appearance of O⁺ from gaseous Si(O)H2 under electron impact (co-products: SiH2 + 2 e⁻); B2GP-PLYP-D3(BJ)//ωB97X-D3(BJ) (remark: not checked against measurements); thermochemical threshold energy at 0 K: 19.95 eV
gas-phase dissociative ionization e⁻ + RuEt(CO)2 → RuEt(CO) + CO⁺ + 2 e⁻; PBE0-D3(BJ)//ωB97X-D3(BJ) (remark: not checked against measurements); thermochemical threshold energy at 0 K: 15.99 eV
gas-phase DEA reaction ZrBr4 + e⁻ → ZrBr3 + Br⁻; r2SCAN-D4//ωB97X-D3(BJ) (remark: not checked against measurements); thermochemical threshold energy at 0 K: 0.95 eV
gas-phase DEA reaction SnHCl2 + e⁻ → SnHCl + Cl⁻; CCSD(T)//ωB97X-D3(BJ) (remark: not checked against measurements); thermochemical threshold energy at 0 K: -1.15 eV